CH3CH(CH3)NCCHN* dissociation to CH3C(CH3)NCCHN* + H* on the CoAl(110) surface exposing both Al and Co by r²SCAN+rVV10//rev-vdW-DF2 (remark: not checked against measurements; the energy of spin polarization is rev-vdW-DF2's; the slab's lower magnetic state isn't used) → reaction energy at infinite separation of the adsorbed species -0.52 eV
bare C54-TiSi2(001), etch step HBr(g) → Br (on 1 Ti) + H (on 1 Si and 1 Ti) (HBr breaking its H-Br bond), 1.57 nm² cell by r²SCAN+rVV10 (remark: the surface is metastable, as it has a lower form) → ZPE correction to the reaction energy (separated reactants → product) 0.05 eV
dissociative attachment of a free electron to an isolated PdBr molecule to form Pd⁻ and Br by B2GP-PLYP-D3(BJ)//ωB97X-D3(BJ) (remark: not checked against measurements; includes a large, rough spin-orbit shift) → thermodynamic threshold (T = 0 K) 1.88 eV
a-Ta2O5 (4.7 OH/nm²), ethanol adsorbed, 1.27 nm² surface unit cell by ωB97M-V//r²SCAN+rVV10 (remark: not checked against measurements; one patch of a glass that a learned potential made; the slab has a lower form) → molecular adsorption energy (negative if bound) -1.25 eV
the first transition state in the aqueous cleavage of the Ti-O bond of Ti(OH)3-OTi(OH)3 (a cluster model of TiO2) by HF with H3O⁺, 3 further explicit waters, etchant at 1 mol/L, its parts already together, a path on which the metal first binds the new group; at this point: Ti-F forms and H transfer by B3LYP-D4/C-PCM → Ti–O_LG distance (LG: leaving group) 1.838 angstrom, magnitude of the imaginary vibrational frequency 85 cm^-1, length of the forming Ti–F bond 2.733 angstrom, entering group–reaction centre–leaving group angle 76 deg
clean Mo(110) surface, tetrakis(dimethylamido)hafnium adsorbed on a full inhibitor layer of acetic acid (bound by AcOH → C2H3O* + O* + ½ H2; 3.9 per nm²), 1.54 nm² surface unit cell by transition-state theory on rev-vdW-DF2//r²SCAN+rVV10 (remark: not checked against measurements; with estimated vibrations) → E_a(molecular desorption, 250 °C) in the Arrhenius rate law 0.65 eV, common logarithm of k_des in s⁻¹ for the molecularly adsorbed species leaving intact at 150 °C 11.3, common logarithm of k_des in s⁻¹ for the molecularly adsorbed species leaving intact at 250 °C 12.8
Hf adsorbed on free-standing single-layer 2H-MoS2 by rev-vdW-DF2 (remark: the same atoms are lower as another defect; such values missed their lab check) → (1+/2+) defect level above the top of the valence band -0.13 eV, (1+/2+) defect level below the bottom of the conduction band 1.86 eV, vacuum-referenced (+2/+1) charge transition level -6.29 eV, (0/1+) defect level above the top of the valence band 0.72 eV, (0/1+) defect level below the bottom of the conduction band 1.00 eV, vacuum-referenced (+1/0) charge transition level -5.44 eV
diffusion of the Cu self-interstitial along the (211) twin boundary in θ-CuAl2 by PBEsol (remark: not checked against measurements) → ΔE_seg (reference: same defect in bulk CuAl2, negative = segregation favored) -0.78 eV
one In atom on a free-standing 1H-TaS2 sheet with an isolated Ta vacancy, activated state for permeation through the membrane by rev-vdW-DF2 (remark: the highest hop lies on one face, not in the crossing) → perpendicular distance from the mid-plane of the sheet 3.36 angstrom, q_Bader(In) 0.73 e, Hirshfeld magnetic moment of In 0.04 μB, net magnetic moment (spin) 0.28 μB, shortest In–S interatomic distance 2.68 angstrom, E_def of the sheet 0.41 eV
a-Al2O3 (7.2 OH/nm²), tetraisopropoxohafnium adsorbed, 2.22 nm² surface unit cell, gas-phase pressure of 10 Pa by transition-state theory on rev-vdW-DF2//r²SCAN+rVV10 (remark: not checked against measurements; includes a surface proton's move; one patch of a glass that a learned potential made; the slab has a lower form) → log10 of the equilibrium fractional coverage by the intact molecule at 250 °C, ignoring reactions 0.0
gas-phase reaction BCl2(NEt2) → BCl2 + NEt2 by a collision-limit estimate on ωB97M-V//PBE0-D3(BJ) (remark: not checked against measurements) → upper-limit estimate of log10(k_∞ / s⁻¹) at T = 200 °C -38.0, upper-limit estimate of log10(k_∞ / s⁻¹) at T = 300 °C -27.9, upper-limit estimate of log10(k_∞ / s⁻¹) at T = 400 °C -20.7
free pair of neutral sodium and selenium atoms, head-on approach along the lowest potential curve found, at the stated c.m. energy by scalar-relativistic r²SCAN (remark: not checked against measurements) → r_min(E = 1000 eV) 0.4539 angstrom, r_min(E = 3000 eV) 0.2991 angstrom
bare monoclinic-phase HfO2 (-111) substrate, C atom (bonded to 2 H, N and C, and to Hf of the surface) of intact adsorbed Hf(NEtMe)4, 0.76 nm⁻² coverage by r²SCAN+rVV10 → d_min(C–H) 1.10 angstrom, longest C-H bond distance 1.12 angstrom, bond distance R(C–N) 1.47 angstrom, bond distance R(C–C) 1.53 angstrom, distance from adsorbate C to the bonded surface Hf atom 2.88 angstrom, vertical distance above the highest heavy atom of the adsorbate-free surface 1.2 angstrom
α-quartz SiO2 (space group P3221), C on Si's site, net spin 1 μB at charge +1 and 0 μB at charge 0 by HISS (remark: one vibration describes it poorly; such values missed their lab check) → effective mode energy in charge state +1, one-dimensional +1/0 configuration coordinate 29 meV, HR factor, q = 0, starting at the q = +1 geometry 41, effective mode energy in charge state 0, one-dimensional +1/0 configuration coordinate 72 meV, photoluminescence linewidth at 0 K for recombination of a conduction-band electron with the defect in charge state +1 0.55 eV
amorphous InGaZnO4, O atom (bonded to 1 In, 1 Ga and 1 Zn; 2.95 Å from the defect) at interstitial H (charge +1; as a hydroxyl; nearest metals Zn at 2.3 Å, Zn at 2.4 Å, Zn at 2.5 Å, In at 2.5 Å and In at 2.7 Å) by HSE06 on r²SCAN geometries (remark: such values missed their lab check; a learned potential made the glass) → ¹⁷O quadrupolar coupling constant C_Q 4.56 MHz
the gas-phase dissociation MgHCl → MgCl + H by B2GP-PLYP-D3(BJ)//ωB97X-D3(BJ) (remark: not checked against measurements) → ΔE_diss(0 K) 2.82 eV
SiCl3N(CH3)2 adspecies on the Si termination of tetragonal WSi2(112) by r²SCAN+rVV10//rev-vdW-DF2 (remark: the same calculation in rev-vdW-DF2 missed its lab check) → surface binding energy of the adsorbate, E_b (negative if bound) -1.08 eV, formation energy w.r.t. CH4(g), NH3(g), SiH4(g), HCl(g) and H2(g) -2.08 eV
free pair of neutral helium and tantalum atoms, lowest state found, referenced to the free atoms by scalar-relativistic CCSD(T) (remark: not checked against measurements; lacks spin-orbit coupling, which matters here) → V(r = 1.2 Å) 8.537 eV, V(r = 1.3 Å) 5.372 eV, V(r = 1.4 Å) 3.388 eV, V(r = 1.5 Å) 2.167 eV, V(r = 1.6 Å) 1.431 eV, V(r = 1.8 Å) 0.740 eV
amorphous Al2O3 between Mo(110) electrodes, O atom (bonded to 3 Al at 1.83 to 1.91 Å and 1 Mo at 2.23 Å; 2.2 Å into the amorphous Al2O3 from the electrode's outer plane) in a stack by PBEsol ΔSCF on r²SCAN geometries (remark: atoms' shifts narrowly missed their lab check; one small model of the interface; the stack has a lower, rebuilt form; the oxide's binding energies are probably too high) → binding energy of the oxygen 1s core level from the Fermi energy, calibrated using one experimental line 531.51 eV
gas-phase ion-pair formation e⁻ + MgEt(OH) → Mg(OH)⁻ + C2H5⁺ + e⁻ by PBE0-D3(BJ)//ωB97X-D3(BJ) (remark: not checked against measurements) → thermodynamic threshold (T = 0 K) 9.31 eV
clean (110) surface of InP, C atom (bonded to 3 H and O) of intact adsorbed MeOH, 0.68 nm⁻² coverage by HSE06 ΔSCF on r²SCAN+rVV10 geometries (remark: not checked against measurements) → C 1s binding energy shift relative to C bonded to 3 H and O in gas-phase methanol -0.82 eV
scandium-doped wurtzite AlN, 50% of cation sites, column-ordered along the c direction, unstrained Al24Sc24N48 supercell by r2SCAN → static relative permittivity ε_r normal to c at constant strain 10.25, clamped static relative permittivity along the c axis 15.84
MoTe2 (H phase, 3 layers, stacking: AbA CaC AbA), site order: bottom to top, uppercase = anion by HSE06-D3(BJ) on r²SCAN+rVV10 geometries (remark: not checked against measurements) → potential step (top vacuum minus bottom vacuum) 0.0 mV, 2D electric polarization along the upward surface normal 0.000 pC/m
layer of CHC adsorbed on the nitrogen-terminated (10-11) face of epsilon-TaN, 1.12 nm² surface supercell by optB88-vdW//rev-vdW-DF2 (remark: not checked against measurements) → average formation energy per adsorbed species at 0.9 per square nanometre, relative to CH4 and H2 in the gas phase 1.85 eV, average formation energy per adsorbed species at 2.7 per square nanometre, relative to CH4 and H2 in the gas phase 1.93 eV, average formation energy per adsorbed species at 3.6 per square nanometre, relative to CH4 and H2 in the gas phase 1.92 eV, average formation energy per adsorbed species at 4.5 per square nanometre, relative to CH4 and H2 in the gas phase 2.35 eV, average formation energy per adsorbed species at 5.4 per square nanometre, relative to CH4 and H2 in the gas phase 2.63 eV, average formation energy per adsorbed species at 6.3 per square nanometre, relative to CH4 and H2 in the gas phase 2.88 eV
amorphous In-Ga oxide (In:Ga = 1:1), O atom (bonded to 1 In and 2 Ga; 3.33 Å from the defect) at interstitial H (charge -1; as a hydroxyl; nearest metals Ga at 2.5 Å, In at 2.6 Å, In at 2.8 Å, In at 2.9 Å and In at 3.0 Å) by LAK on r²SCAN geometries (remark: such values missed their lab check; a learned potential made the glass; metals trap two of the electrons, and in HSE06 such forms are almost never as stable as charge +1; includes a lasting rearrangement of the glass) → ¹⁷O quadrupolar coupling constant C_Q 5.18 MHz
Si(001)–HfSiO4 interface, Si dangling bond (backed by three Si) (charge +1; 1.0 Å into the Si from the interface; nearest its centre are Si at 0.0 Å, Si at 2.3 Å and Si at 2.3 Å) in a stack by PBEsol on HSE06 geometries (remark: atoms' shifts narrowly missed their lab check; one small model of the interface) → change in O 1s binding energy on introducing the defect (initial-state model, single atom, lower in value of 2 kinds of site 4.3 Å from the defect centre) 0.14 eV, defect-induced O 1s core-level binding energy shift (initial-state approximation, single atom at 4.3 Å from the defect centre, higher-valued of 2 groups there) 0.31 eV
reaction Zn(CF3)2(g) + e⁻ → Zn(CF3)⁻(g) + CF3(g) by r²SCAN-D4//ωB97X-D3(BJ) (remark: not checked against measurements) → thermodynamic threshold (T = 0 K) 1.19 eV
In-Ga-Zn oxide (amorphous, 3:1:1 metal atomic ratio), O atom (bonded to 2 In and 2 Zn; 3.90 Å from the defect) at an O vacancy (charge 0; the missing O was bonded to 2 In and 1 Zn; nearest metals In at 2.0 Å, Zn at 2.1 Å, In at 2.6 Å, In at 2.7 Å and Ga at 3.4 Å) by r2SCAN (remark: such values missed their lab check; a learned potential made the glass; it may ionize in a larger cell) → ¹⁷O quadrupolar coupling constant C_Q -3.10 MHz, EFG asymmetry parameter η 0.80
electron-induced loss of a singly charged oxygen cation from gas-phase ReO3Br leaving neutral ReO2Br and 2 free electrons by B2GP-PLYP-D3(BJ)//ωB97X-D3(BJ) (remark: not checked against measurements) → thermodynamic threshold (T = 0 K) 19.83 eV
Si-substituted wurtzite Al0.75Sc0.25N (cation-site fraction 12.5%) with compensating cation vacancies (cation-site fraction 4.17%), fully relaxed, single Al28Sc12Si6N48 SQS by HSE06 (remark: the same calculation in r2SCAN+rVV10 missed its lab check) → ordinary component of the high-frequency dielectric tensor, E ⊥ c 4.63, ion-clamped dielectric constant parallel to c 4.79
FSG (SiOF) with 7 at.% F (modeled as Si36F8O68), one HCl molecule, min.-energy site, 1 cell, d(center–nearest atom) = 3.05 Å in pristine glass, min. contact d(H···O) = 2.02 Å by PBE0-D3(BJ) on r²SCAN+rVV10 geometries (remark: not checked against measurements; the glass is a bond-switching model) → solution energy (relative to the free gas, negative if bound) -0.37 eV
gas-phase dissociative electron attachment e⁻ + AlMe3(NH3) → AlMe2(NH3) + CH3⁻ by PBE0-D3(BJ)//ωB97X-D3(BJ) (remark: not checked against measurements) → thermodynamic threshold (T = 0 K) 3.58 eV